compound; case; functional; remark; result
O-vacancy defect in an a-In-Si-O film composition of In:Si = 5:1 (atomic); average over 8 sites, each O site surrounded by 2 In + 1 Si; HSE06 hybrid DFT; "a learned potential made the glass; not checked against measurements"; smallest single-jump barrier for the vacancy to move, charge +2 0.97 eV
an interstitial O2 molecule in amorphous In-Ga-Zn oxide (In:Ga:Zn = 3:2:1); mean over sites beside voids; DD-PBE0; "a learned potential made the glass; not checked against measurements; it may sooner change its charge at most sites; a lower hop is often missed; one hop doesn't show how mobile it is; the sites that gave a value needn't be typical"; lowest E_m (single O2 hop, q = 0) 1.93 eV
amorphous indium gallium zinc oxide (In:Ga:Zn = 1:3:2 in atomic ratio) with interstitial hydrogen; mean over 3 sites with 1 In + 1 Ga + 1 Zn around the hydroxyl's O; HSE06 hybrid DFT; "a learned potential made the glass; not checked against measurements"; E_a,min (single proton hop to another O, q = +1) 0.58 eV
one F atom replacing one O atom in a-Ga2O3; per-site values, averaged; r2SCAN meta-GGA; "a learned potential made the glass; not checked against measurements; a lower hop is often missed; one hop doesn't show how mobile it is"; lowest E_m for one F hop, q = +1 1.37 eV
H at an interstitial site in amorphous Sn-Zn oxide (Sn:Zn = 1:1 at. ratio); 7-site average, hydroxyl O surrounded by 1 Sn and 2 Zn; HSE06 hybrid DFT; "a learned potential made the glass; not checked against measurements"; E_a,min (single proton hop to another O, q = +1) 0.64 eV
substitutional chlorine impurity (Cl_O) in amorphous In-Ga-Zn-O of composition In:Ga:Zn = 3:1:1; per-site values, averaged; HSE06 hybrid DFT; "a learned potential made the glass; not checked against measurements; a lower hop is often missed; one hop doesn't show how mobile it is"; lowest E_m for one Cl hop, q = +1 1.76 eV
interstitial O in amorphous In-Ga oxide (In:Ga = 2:1); mean over 3 sites with 2 In + 1 Ga around the defect's anion; HSE06 hybrid DFT; "a learned potential made the glass; not checked against measurements; it may sooner change its charge at some sites; a lower hop is often missed"; lowest single-hop barrier (charge -2, the spare oxide ion moves on) 1.00 eV
interstitially incorporated N2 molecule in amorphous indium-gallium oxide (In:Ga molar ratio of 1:2); averaged over void-adjacent sites; HISS; "a learned potential made the glass; not checked against measurements; a lower hop is often missed; one hop doesn't show how mobile it is"; lowest E_m (single N2 hop, q = 0) 1.81 eV
vacant O site in amorphous Al–Sn–Zn oxide (Al:Sn:Zn = 1:2:4); per-site values, averaged; r2SCAN meta-GGA; "a learned potential made the glass; not checked against measurements"; smallest single-jump barrier for the vacancy to move, charge +2 0.61 eV
O-vacancy defect in an a-Sn-Zn-O film composition of Sn:Zn = 1:2 (atomic); per-site values, averaged; r2SCAN meta-GGA; "a learned potential made the glass; not checked against measurements"; smallest single-jump barrier for the vacancy to move, charge +2 0.48 eV
H at an interstitial site in amorphous In-Nb oxide (In:Nb = 5:1 at. ratio); per-site values, averaged; DD-PBE0; "a learned potential made the glass; not checked against measurements"; E_a,min (single proton hop to another O, q = +1) 0.67 eV
F-for-O substitution in amorphous In-Zn oxide with 2 In to every 1 Zn; per-site values, averaged; HSE06 (relaxed in HSE06); "a learned potential made the glass; not checked against measurements; a lower hop is often missed; one hop doesn't show how mobile it is; the sites that gave a value needn't be typical"; lowest E_m for one F hop, q = +1 1.26 eV
an O vacancy holding one H in amorphous In-Al oxide (In:Al = 2:1); mean over sites; HSE06 (relaxed in HSE06); "a learned potential made the glass; not checked against measurements; in r2SCAN it would probably ionise first at some sites"; lowest E_m for one H jump from metal to metal, charge +1 1.19 eV
O-site vacancy in the amorphous phase of InGaZnO4; average over 4 sites, each O site surrounded by 1 Ga + 2 Zn; HSE06 hybrid DFT; "a learned potential made the glass; not checked against measurements"; smallest single-jump barrier for the vacancy to move, charge +2 0.97 eV
substitutional fluorine impurity (F_O) in amorphous In-Ga-Zn-O of composition In:Ga:Zn = 4:1:1; per-site values, averaged; r2SCAN meta-GGA; "a learned potential made the glass; not checked against measurements; a lower hop is often missed; one hop doesn't show how mobile it is"; lowest E_m for one F hop, q = +1 1.61 eV
Cl at an interstitial site in amorphous In-Ga oxide (In:Ga = 1:5 at. ratio); per-site values, averaged; DD-PBE0; "a learned potential made the glass; not checked against measurements; a lower hop is often missed; one hop doesn't show how mobile it is"; lowest E_m for one Cl hop, q = -1 1.29 eV